Simulation summary

crystal	space group	case	functional	remark	result
LaMo<sub>2</sub>Si<sub>2</sub>C	#123	+0.8% uniaxial strain parallel to [110]	PET-OMAD-S (machine-learned potential)	-	ΔE vs. the undeformed cell 0.550 meV/atom; applied uniaxial stress (σ > 0 for tension) 1.495 GPa
Ca<sub>2</sub>RhPt<sub>3</sub>	#166	shear strain of +4.5% between the [1-100] and [0001] directions	PET-OMat-S (machine-learned potential)	-	ΔE vs. the undeformed cell 6.521 meV/atom; shear stress σ<sub>s</sub> 2.475 GPa
MgB<sub>2</sub>SeS<sub>3</sub>	#8	+2.25% equibiaxial strain in (100)	DFT (r2SCAN)	-	ΔE vs. the undeformed cell 6.788 meV/atom; average in-plane stress (σ<sub>xx</sub> + σ<sub>yy</sub>)/2 (tensile > 0) 2.601 GPa
CdHg<sub>4</sub>SeTe<sub>4</sub>	#160	+4.5% biaxial strain in (11-20), no Poisson relaxation	DFT (LDA)	-	ΔE vs. the undeformed cell 44.23 meV/atom; average in-plane stress (σ<sub>xx</sub> + σ<sub>yy</sub>)/2 (tensile > 0) 4.378 GPa
CuAl	#221	+2.4% equibiaxial strain in (001)	DFT (r2SCAN)	doubtful	ΔE vs. the undeformed cell -5.048 meV/atom
tetragonal scheelite BiVO<sub>4</sub>	-	-2% equibiaxial strain in (001)	SG4	-	ΔE vs. the undeformed cell 7.652 meV/atom; average in-plane stress (σ<sub>xx</sub> + σ<sub>yy</sub>)/2 (tensile > 0) -4.737 GPa
SnGe<sub>4</sub>SSe<sub>4</sub>	#160	-3% uniaxial strain parallel to [0001]	SG4	doubtful: it relaxed to a cell whose proportions differ from the given one's by over 8%	ΔE vs. the undeformed cell 3.039 meV/atom; applied uniaxial stress (σ > 0 for tension) -1.506 GPa
GaAlP2	P-4m2	+1% biaxial strain in the (001) plane, other dimensions held	PET-OMAD-S (machine-learned potential)	-	ΔE vs. the undeformed cell 2.236 meV/atom; average in-plane stress (σ<sub>xx</sub> + σ<sub>yy</sub>)/2 (tensile > 0) 1.730 GPa
In<sub>2</sub>AlBAs<sub>4</sub>	#38	+1.5% equibiaxial strain in (001)	DFT-PBEsol	-	ΔE vs. the undeformed cell 3.056 meV/atom; average in-plane stress (σ<sub>xx</sub> + σ<sub>yy</sub>)/2 (tensile > 0) 1.410 GPa
TaPtSe3Te	Cm	-3.6% biaxial strain in the (100) plane	SCAN+rVV10	-	ΔE vs. the undeformed cell 26.76 meV/atom; average in-plane stress (σ<sub>xx</sub> + σ<sub>yy</sub>)/2 (tensile > 0) -5.103 GPa
rhombohedral perovskite LaGaO<sub>3</sub>	-	+1.2% uniaxial strain parallel to [1-100]	PET-OMat-S (machine-learned potential)	-	ΔE vs. the undeformed cell 1.077 meV/atom; applied uniaxial stress (σ > 0 for tension) 2.351 GPa
wurtzite BP	P63mc	+3% uniaxial strain along [11-20]	PET-OMat-S+D3(BJ) (machine-learned potential)	-	ΔE vs. the undeformed cell 11.57 meV/atom; applied uniaxial stress (σ > 0 for tension) 10.53 GPa